{"compound": "bare (0001) surface of α-Al2O3", "system": "etch step CCl4(g) → CCl3 (near the surface, with no covalent bond to it) + Cl (on 1 Al), where the CCl3 is held as a cation (CCl4 breaking its C-Cl bond), A = 1.37 nm² per surface cell", "method": "RPBE//r2SCAN+rVV10", "remark": "not checked against measurements", "Ea from the adsorbed state [eV]": 0.42, "ETS − E_separated reactants [eV]": 0.53, "overall activation barrier (maximum energy increase from any state to a subsequent one) [eV]": 0.53}
{"compound": "a-Al2O3/a-InGa3Zn2O8 stack", "system": "O atom (bonded to 4 Al at 1.80 to 2.07 Å; 4.6 Å into the amorphous Al2O3 from the interface) in a stack", "method": "r2SCAN ΔSCF on HSE06 geometries", "remark": "atoms' shifts narrowly missed their lab check; one small model of the interface; includes this model's interface dipole", "O 1s BE shift (reference: mean peak position inside the amorphous InGa3Zn2O8 film) [eV]": 0.65}
{"compound": "HfSn", "space_group": "P213", "system": "r2SCAN structure", "method": "LAK + Boltzmann transport with a constant mean free path", "remark": "the same calculation in r2SCAN missed its lab check; the lattice has imaginary phonons at 295 K in one or more functionals", "1/(e·abs(mean RH)) at 295 K [×10²² cm⁻³]": 4.11, "μ_Hall/ℓ (T = 295 K, MFP ℓ in nm) [cm2/V·s]": 0.998}
{"compound": "bare RuAl(110) surface", "system": "C atom (bonded to 3 H and N; one of 6 alike) of intact adsorbed SiH(NMe2)3, surface coverage 1.00 nm⁻²", "method": "r2SCAN on r2SCAN+rVV10 geometries", "remark": "at best metastable, as a reacted form is lower", "ground-state QTAIM charge of C [e]": 0.24, "initial-state C 1s CLS range over like atoms (max − min) [eV]": 0.23}
{"compound": "e + RuF(CO)2 → F + Ru(CO)2+ + 2e (dissociative ionization, gas phase)", "method": "ωB97M-V//ωB97X-D3(BJ)", "remark": "not checked against measurements", "thermochemical threshold Eth(0 K) [eV]": 12.07}
{"compound": "SiC", "space_group": "P63mc, no. 186", "system": "selenium occupying the silicon site at a triple Shockley fault with (5,3) stacking on the (0001) plane, 4H stacking, Zhdanov indices ordered towards the Si face, total charge 0 e", "method": "HSE06 on r2SCAN geometries (VASP)", "remark": "not checked against measurements; a lower structure may be missing", "E_seg (site nearest the SF plane vs. bulk k site, negative = bound) [eV]": 0.030, "E_seg at the lowest-energy site near the fault (referenced to the cubic site in the bulk, negative means bound) [eV]": -0.040}
{"compound": "surface-bound Al(2,4-pentanedionate)(CH3) on NiAl (110), Al/Ni-terminated", "system": "acac: acetylacetonate", "method": "rev-vdW-DF2", "remark": "this method missed its lab check", "ΔEf [Al(s), CH4(g), H2O(g), H2(g) reference] [eV]": 2.85}
{"compound": "freestanding (112)-oriented tetragonal Hf0.5Zr0.5O2 (P42/nmc) thin film with a thickness of 8 cation layers", "system": "orientation given for a 3.6 Å × 3.6 Å × 5.2 Å cell, alternating hafnium and zirconium planes, 2×1 lateral cell, bare surfaces", "method": "LDA on r2SCAN+rVV10 geometries", "remark": "not checked against measurements", "polymorph energy of the bulk from which the slab was cut, measured from the monoclinic (P21/c) bulk [meV per cation]": 84.7}
{"compound": "amorphous In-Zn oxide (In:Zn = 1:1)", "system": "O atom (of a hydroxyl; neighbours In at 2.27 Å (which has 6 O), In at 2.31 Å (5 O), In at 2.41 Å (5 O); H at 0.979 Å; 0.98 Å from the defect) at interstitial H (charge -1; as a hydroxyl; nearest metals In at 2.6 Å, In at 2.7 Å, In at 2.7 Å, Zn at 2.9 Å and Zn at 3.1 Å)", "method": "r2SCAN", "remark": "not checked against measurements; a learned potential made the glass; metals trap two of the electrons, and in HSE06 such forms are almost never as stable as charge +1; includes a lasting rearrangement of the glass; without the cell's charged background, about 0.2 eV higher per unit of positive charge; with the core hole its sign may differ", "initial-state ΔBE(O 1s) vs. the O mean in the defect-free film [eV]": 0.97, "initial-state oxygen 1s core-electron binding energy minus that of the same atom without the defect [eV]": 1.32}
{"compound": "bare Ir(111)", "system": "surface Ir atom (bonded to H and 9 Ir; level with the adsorbate-free surface's top heavy atom; one of 2 alike) beside reacted SiH4 (split into SiH (on Ir) and 3 × H (on Ir)), coverage 0.98 per nm²", "method": "r2SCAN on r2SCAN+rVV10 geometries", "remark": "other products may be lower", "ground-state QTAIM charge of Ir [e]": -0.03, "final-state partial charge on Ir from Bader analysis, including the charge of the core hole [e]": -0.19}
{"compound": "InGaZnO4 (amorphous, quench rate = 270 K/ps)", "system": "O atom (bonded to 1 In, 1 Ga and 2 Zn; to 1 Ga and 2 Zn without the defect; 2.69 Å from the defect) at interstitial H (charge -1; as H on metal; nearest metals Zn at 1.6 Å, In at 1.9 Å, Zn at 2.9 Å, In at 3.1 Å and Ga at 3.2 Å)", "method": "r2SCAN", "remark": "not checked against measurements; a learned potential made the glass; usually not the lowest form at this charge; without the cell's charged background, about 0.2 eV higher per unit of positive charge; with the core hole its sign may differ", "initial-state ΔBE(O 1s) vs. the O mean in the defect-free film [eV]": -0.31, "initial-state oxygen 1s core-electron binding energy minus that of the same atom without the defect [eV]": -0.33}
{"compound": "P42/nmc-phase ZrO2 whose cation sites are 3.12% Be and whose O sites are 1.56% vacant, the vacancies compensating the dopant", "system": "in-plane cell vectors of the polar phase's (111) plane scaled by +2% biaxial strain, own orientation of lowest energy, one special quasi-random Zr31BeO63 cell", "method": "r2SCAN+rVV10", "remark": "not checked against measurements; the tetragonal cell is distorted, and is tetragonal only on average", "ε∞ (mean)": 4.96}
{"compound": "AlHMe2 adsorbed on amorphous SiO2 with 4.1 OH per nm²", "system": "coverage 0.69 per nm², reacted: split into AlC2H6 (on O) and H (on Si), 1 Al-H bond opened", "method": "ωB97M-V//r2SCAN+rVV10", "remark": "the same calculation in r2SCAN+rVV10 missed its lab check; one small patch, and a learned potential made the glass; counts from the monomer, though the vapour can be largely dimers; the surface is metastable, as it has a lower form; other products may be lower", "ΔE_ads, reactive, from the gas phase (exothermic < 0) [eV]": -2.16}
{"compound": "tetragonal (P42/nmc) ZrO2 with Se on 1.56% of the anion sites", "system": "stress-free, Zr32O63Se cell", "method": "PBEsol", "remark": "not checked against measurements; the tetragonal cell is distorted, and is tetragonal only on average", "minimum pseudocubic lattice parameter [Å]": 5.107, "intermediate pseudocubic lattice parameter [Å]": 5.107, "long-axis lattice parameter of the pseudocubic cell [Å]": 5.242}
{"compound": "cubic diamond (C)", "system": "substitutional Gd atom (Gd_C), in the q = -1 charge state", "method": "HSE06", "remark": "from a small supercell, whose images affect the defect strongly", "d_Gd–C (4 nearest C) [Å]": 1.98, "k_stretch(Gd–C) for the 4 nearest C atoms [eV/Å²]": 31.7}
{"compound": "otherwise clean GaN(11-20)", "system": "reaction H* + H* → H2(g) (recombinative desorption) at two bonded surface atoms (Ga-H and N-H), 1.14 nm² cell", "method": "transition-state theory on rev-vdW-DF2//r2SCAN+rVV10", "remark": "r2SCAN+rVV10 missed its lab check on barriers", "log k (base 10, s⁻¹), 700 °C": 3.2, "log k (base 10, s⁻¹), 900 °C": 4.9, "log k (base 10, s⁻¹), 1100 °C": 6.1}